compound	symmetry	system	functional	result
La$_4$S$_2$TeSeH$_4$	C2/m, #12	(001) biaxial strain, ε = +1.6%	DFT-PBEsol	strain-induced change in total energy 4.940 meV/atom; average in-plane stress (tensile positive) 2.549 GPa
Zr2Pt2GaSb	I-42d	+2.4% uniaxial strain along [110]	PET-OMAD-S (machine-learned potential)	strain-induced change in total energy 6.326 meV/atom; applied uniaxial stress (σ > 0 for tension) 4.182 GPa
yttrium silver tin sulfide YAgSn$_2$S$_4$	P2/m, #10	+2% uniaxial deformation along [001], cell otherwise fixed	DFT (LDA)	strain-induced change in total energy 3.413 meV/atom; applied uniaxial stress (σ > 0 for tension) 2.487 GPa
scandium gold oxide ScAuO$_2$	R$\bar{3}$m, #166	(0001) biaxial strain, ε = +3%	DFT-PBEsol	strain-induced change in total energy 14.81 meV/atom; average in-plane stress (tensile positive) 5.754 GPa
Mg2C	Fm-3m	-1.5% biaxial strain in the (001) plane	vdW-DF3-opt1	strain-induced change in total energy 6.496 meV/atom; average in-plane stress (tensile positive) -4.604 GPa
GeSi$_2$	P$\bar{3}$m1, #164	(0001) biaxial strain, ε = -0.5%	WC	strain-induced change in total energy 0.686 meV/atom; average in-plane stress (tensile positive) -1.035 GPa
Ba$_2$AlTaO$_6$ (barium aluminum tantalate)	Fm$\bar{3}$m, #225	uniaxial [001] strain of +0.5%	DFT-PBEsol	strain-induced change in total energy 0.150 meV/atom; applied uniaxial stress (σ > 0 for tension) 0.956 GPa
SeO2	Pmc21	+1% uniaxial strain along [010]	r2SCAN+D3(BJ)	strain-induced change in total energy 0.146 meV/atom; applied uniaxial stress (σ > 0 for tension) 0.329 GPa
indium gallium arsenide InGa$_5$As$_6$	P31m, #157	uniaxial [11$\bar{2}$0] strain of +3%	DFT-r2SCAN	strain-induced change in total energy 7.367 meV/atom; applied uniaxial stress (σ > 0 for tension) 3.317 GPa
lithium strontium silver oxide LiSr$_2$AgO$_4$	P4/mmm, #123	uniaxial [001] strain of -3%	AM05	strain-induced change in total energy 6.516 meV/atom; applied uniaxial stress (σ > 0 for tension) -5.072 GPa
β-molybdenum disilicide	P6$_2$22, #180	(10$\bar{1}$0) biaxial strain, ε = +2.4%	BEEF-vdW	strain-induced change in total energy 22.09 meV/atom; average in-plane stress (tensile positive) 10.68 GPa
SrRuTeO6	P312	-2.4% uniaxial strain along [0001]	MACE-MPA-0+D3(BJ) (machine-learned potential)	strain-induced change in total energy 2.019 meV/atom; applied uniaxial stress (σ > 0 for tension) -1.872 GPa